Simulation summary

germanium (Fd-3m), P solute atom at an Ge lattice site, coherent TB on (111),, q = +1
functional: r²SCAN (VASP)
Bader charge of P at the site nearest the fault plane: -0.6 e
minimum P–Ge separation for the site nearest the fault plane: 2.430 Å
P off-site displacement (site nearest the fault plane): 0.01 Å
phosphorus Bader net charge away from the fault (bulk-like site): -0.6 e
shortest P–Ge bond length far from the fault: 2.431 Å
distance of the P atom from its ideal site in the bulk-like region far from the fault: 0.00 Å